DFT results

crystal  space group  system  theory  remark  result
Hf6PdSb  Pm-3  -  DFT (r2SCAN)  -  V/N 21 Å^3/atom
KIrSe2  R-3m  -  optB88-vdW  -  calculated bandgap 0.9 eV
ScIn6GaN8  C2/m  neutral scandium-on-indium antisite defect (Sc_In) (site 3 of 3), calculated in a cell of 32 atoms  optB88-vdW  -  calculated largest gap near E_F 0.414 eV; calculated electronic gap between occupied and empty levels 0.414 eV
Mo2Rh2Pt5  C2/m  -  DFT (LDA)  -  mean density of states in a window of roughly ±0.2 eV centred on E_F 0.882 states/eV per atom
TlHF2  -  (100)-oriented film, thickness: approx. 9 Å, indexing: ordered cell, substitution: Br for outermost F  DFT (LDA)  -  EA 4.9 eV
VCrRuGa  F-43m  -  DFT (r2SCAN)  doubtful  magnetic moment 0.5 Bohr magnetons per atom
CdBiSb  P3m1  (11-20) surface plane, film thickness 12.8 Å  DFT (PBEsol)  -  E_vac − E_F 4.3 eV
ScTaGa  P4/nmm  (001) surface plane, film thickness 14.9 Å  r2SCAN+D3(BJ)-ATM  -  E_vac − E_F 3.6 eV